compound; space group; case; theory; calculated energy gap [eV]
ordered RuAl0.75In2.25; P1; -; rev-vdW-DF2; 0.00
KAlSbH; R3m; +1% biaxial strain in the (0001) plane; HSE; 2.42
thortveitite-type Sc2Si2O7; -; [001] axis strained uniaxially by +1%; HSE; 6.38
Fe3CoNi2Zn2N2; Fmmm; -; r²SCAN; 0.00
Cs3Cl2Br; P-3m1; -; r²SCAN0; 6.64
MgYPd4; F-43m; -; PBEsol+SOC; 0.00
Cs2SbOF5; I4mm; -; GW (G₀W₀@HSE06); 7.21
InBiO4; P2/c; biaxial ε_∥ = +3%, (001) plane; HSE; 1.04